Simulation summary

Al4AsP2Sb [Cm] was studied in DFT (PBE) (remark: doubtful), where its CBM effective mass equals 0.34 m₀.

KNaNb2O6 [R3] was studied in DFT (PBEsol), where its CBM effective mass equals 0.86 m₀.

SnSiGe2S8 [C2] was studied in r2SCAN+rVV10 (remark: doubtful), where its CBM effective mass equals 0.53 m₀.

Within RPBE, Cs3KNa4Se4 [P-43m] is found to have a CBM effective mass of 0.32 m₀.

LaSi2NbO8 [I-4m2] was studied in r2SCAN meta-GGA (remark: doubtful), where its CBM effective mass equals 5.81 m₀.

Within WC, W4S7Te [Cm] is found to have a CBM effective mass of 0.53 m₀.

A two-dimensional crystal of MoSTe [Cm] (number of layers: 3) was studied in DFT-LDA, where its CBM effective mass equals 0.81 m₀.

orthorhombic germanium monosulfide [Pnma] was studied in DFT (PBE) (remark: doubtful), where its CBM effective mass equals 0.31 m₀.

InAlO3 [R3c] was studied in PBEsol+D3, where its CBM effective mass equals 0.28 m₀.

NaLaZr2O6 [Imm2] was studied in r2SCAN meta-GGA, where its CBM effective mass equals 1.01 m₀.

ZnSc2O4 [Fd-3m] was studied in r2SCAN+D3(BJ), where its CBM effective mass equals 0.48 m₀.

Within PBE+D3(BJ), a two-dimensional crystal of platinum disulfide [P-3m1] (number of layers: 3) is found to have a CBM effective mass of 0.38 m₀.

Within PBE+D3(BJ), WMoS3Se [Cm] (remark: doubtful) is found to have a CBM effective mass of 0.58 m₀.

Within DFT (PBEsol), Ge2Bi2Te5 [Cm] (remark: doubtful: the gap is so narrow that the bands may be inverted) is found to have a CBM effective mass of 0.14 m₀.

Within PBEsol+U, BaSrZnTeO6 [F-43m] is found to have a CBM effective mass of 0.22 m₀.

Al3Ga2AsSb4 [Cm] was studied in DFT (PBEsol), where its CBM effective mass equals 0.05 m₀.